GGA-PBEsol predicts that the (110) surface of SnS (P4/nmm) (8.8 Å film) has a mean distance to the nearest neighbour of 2.662 Å, a distance between the film's outermost nuclei of 5.561 Å and a shortest distance between two atoms of 2.608 Å.